Calculated properties

| Crystal | Symmetry | Case | Functional | ²⁷Al quadrupolar coupling constant [MHz] | N↑ − N↓ in the atom's Voronoi cell [electrons] |
|---|---|---|---|---|---|
| sapphire (Al₂O₃) | - | nearest-neighbor Ga_Al–N_O pair, charge +2, spin 1/2, about C1 symmetry, nucleus: Al with 5 O at 1.84 to 1.96 Å and 1 N at 2.10 Å, 2.1 Å from the atom with the most spin | PBEsol on HSE06 geometries | 4.02 | 0.005 |
| wurtzite AlN | No. 186 | nearest-neighbor Hf_Al–S_N pair, charge +1, spin 1/2, about Cs symmetry, nucleus: Al with 4 N at 1.86 to 1.96 Å, 2.83 Å from the atom with the most spin | DD-PBE0 on HSE06 geometries | -5.53 | 0.018 |